First-principles data

formula	symmetry	method	a-axis length [Å]	c-axis length [Å]	density [g/cc]	average nearest-neighbour interatomic distance [Å]
Ca2CuGeNi3Si	P3m1	r2SCAN	4.029	9.865	5.035	2.474